Simulation summary

With DFT-r2SCAN, we obtain for Eu2H3Cl (P-3m1) a 5d-projected electron count per Eu site in the occupied bands of 1.3, an occupied Eu 5d band center relative to the valence band maximum of -5.23 eV, a 4f-projected electron count per Eu site in the occupied bands of 6.9, an occupied Eu 4f band center relative to the valence band maximum of -0.90 eV, a 1s-projected electron count per H site in the occupied bands of 1.1 and an occupied H 1s band center relative to the valence band maximum of -5.01 eV.

With r2SCAN+rVV10, we obtain for C32H32N2O2 (P-1) a 2p-projected electron count per N site in the occupied bands of 3.5 and an occupied N 2p band center relative to the valence band maximum of -4.30 eV.

With DFT-r2SCAN, we obtain for Sc2HfIr5B2 (P4/mbm) a 3d-projected electron count per Sc site in the occupied bands of 1.8, an occupied Sc 3d band centre relative to E_F of -3.18 eV, a 5d-projected electron count per Hf site in the occupied bands of 3.0, an occupied Hf 5d band centre relative to E_F of -3.58 eV, a 5d-projected electron count per Ir site in the occupied bands of 7.9 and an occupied Ir 5d band centre relative to E_F of -3.79 eV.

Calculations on C19H16F4O (P-1) with r2SCAN+rVV10 yield a 2p-projected electron count per F site in the occupied bands of 5.2 and an occupied F 2p band center relative to the valence band maximum of -6.75 eV.

With DFT-r2SCAN, we obtain for Y3ZrPd12 (P4/mmm) a 4d-projected electron count per Y site in the occupied bands of 2.0, an occupied Y 4d band centre relative to E_F of -2.80 eV, a 4d-projected electron count per Zr site in the occupied bands of 2.7, an occupied Zr 4d band centre relative to E_F of -3.10 eV, a 4d-projected electron count per Pd site in the occupied bands of 9.3 and an occupied Pd 4d band centre relative to E_F of -2.73 eV.

Calculations on BiSbP (P-1) with r2SCAN+rVV10 yield a 5p-projected electron count per Sb site in the occupied bands of 3.1, an occupied Sb 5p band centre relative to E_F of -3.51 eV, a 3p-projected electron count per P site in the occupied bands of 3.4 and an occupied P 3p band centre relative to E_F of -4.04 eV.

With r2SCAN+rVV10, we obtain for C8H6AgN3O2 (P21/c) a 2p-projected electron count per N site in the occupied bands of 3.1, an occupied N 2p band center relative to the valence band maximum of -5.59 eV, a 1s-projected electron count per H site in the occupied bands of 0.7 and an occupied H 1s band center relative to the valence band maximum of -6.20 eV.

With r2SCAN+rVV10, we obtain for C6H8NNaO5 (Ima2) a 2p-projected electron count per C site in the occupied bands of 2.7, an occupied C 2p band center relative to the valence band maximum of -4.86 eV, a 2p-projected electron count per O site in the occupied bands of 4.7, an occupied O 2p band center relative to the valence band maximum of -3.82 eV, a 2p-projected electron count per N site in the occupied bands of 1.9 and an occupied N 2p band center relative to the valence band maximum of -8.02 eV.